{"formula": "AlInP2 (112) (P-4m2) [zincblende (110)]/KHgF3 (110) (Pm-3m)", "xc": "r2SCAN+rVV10 with HSE06 band edges", "VBO (film relative to the substrate) [eV]": 1.21, "CBO (film relative to the substrate) [eV]": 1.23}
{"formula": "film of Nb3B4 (001) (Immm) on ZrO2 (100) (Pca2_1)", "xc": "r2SCAN+rVV10 with HSE06 band edges", "remark": "this method failed a lab check: a barrier's change between two metals on one substrate", "n-SBH [eV]": 1.58, "p-SBH [eV]": 3.92}
{"formula": "P31c Si3N4(10-10) on Fm-3m PbTe(110)", "xc": "r2SCAN+rVV10", "work of separation (WoS) [J m⁻²]": 1.21, "closest atomic contact across the interface [Å]": 2.24, "interface dipole [eV]": 0.10}
{"formula": "InGaSb2 (100) (P-4m2) [zincblende (110)] covered by MnF2 (110) (P4_2/mnm)", "xc": "r2SCAN+rVV10", "work of separation (WoS) [J m⁻²]": 0.43, "closest atomic contact across the interface [Å]": 2.00, "interface dipole [eV]": 0.84}
{"formula": "Si3Ge (112) (P-4m2) [diamond structure (110)] covered by La2O3 (110) (Ia-3)", "xc": "r2SCAN+rVV10", "work of separation (WoS) [J m⁻²]": 1.91, "closest atomic contact across the interface [Å]": 1.70, "interface dipole [eV]": -3.73}
{"formula": "amorphous Al0.6Zr0.4O1.7 on GaN", "xc": "dielectric-dependent PBE0", "remark": "a learned potential made the glass", "theoretical forbidden gap width of the dielectric [eV]": 6.638}
{"formula": "GaAs (110) (F-43m) covered by ZnSe (110) (F-43m)", "xc": "r2SCAN+rVV10", "interfacial separation energy per unit area [J m⁻²]": 1.34, "minimum atom–atom separation across the interface [Å]": 2.41, "interface dipole [eV]": -0.02}
{"formula": "film of PtIn2 (111) (Fm-3m) on GaSe (0001) (P6_3/mmc)", "xc": "r2SCAN+rVV10 with HSE06 band edges", "remark": "this method failed a lab check: a barrier's change between two metals on one substrate", "n-SBH [eV]": 0.41, "p-SBH [eV]": 1.38}
{"formula": "Lu3Si5–Si (111) interface, with Se segregated at the interface", "xc": "r2SCAN", "interfacial energy [J m⁻²]": 0.24}
{"formula": "Si→P substitution at the Sc3Si5(11-20)/Si(001) junction interface", "case": "areal density 1.12 × 10¹⁴ cm⁻²", "xc": "HSE06", "remark": "an idealized interface; the same calculation in r2SCAN failed its lab check", "ΔE vs. main interface site (Si site, Si interior) [eV]": 1.40, "ΔE (substituting for Si in Si atomic layer 3, relative to the main interface site) [eV]": 0.80, "relative energy (substituting for Si in atomic layer 3 of Sc3Si5, vs. main interface site) [eV]": 0.00, "E(Si site, bulk Sc3Si5) − E(main interface site) [eV]": 0.61}
{"formula": "amorphous GaO1.09N0.27 deposited on Ge", "xc": "r2SCAN with hybrid band edges", "remark": "a learned potential made the glass; this method failed its lab check", "conduction-edge offset (insulator relative to the semiconductor) [eV]": 0.213, "valence-edge offset (barrier for holes) [eV]": 2.801}
{"formula": "AlSb (111)B (F-43m) covered by InP (111)A (F-43m), fit 3", "xc": "r2SCAN+rVV10", "interfacial separation energy per unit area [J m⁻²]": 2.13, "minimum atom–atom separation across the interface [Å]": 2.47, "interface dipole [eV]": -0.35}